Formula, Case, Method, Remark, C_Q(¹⁷O) [MHz], Quadrupolar asymmetry parameter ηQ
amorphous InGaZnO4 generated with a cooling rate of 270 K/ps, "O atom (neighbours Ga at 1.88 Å (which has 4 O), Zn at 2.02 Å (4 O), Zn at 2.07 Å (4 O), In at 2.35 Å (5 O); 2.53 Å from the defect) at interstitial H (charge -1; as H on metal; nearest metals Zn at 1.6 Å, In at 1.8 Å, Ga at 2.5 Å, Zn at 3.0 Å and In at 3.2 Å)", LAK on r2SCAN geometries, such values missed their lab check; a learned potential made the glass; usually not the lowest form at this charge, -2.51, 0.54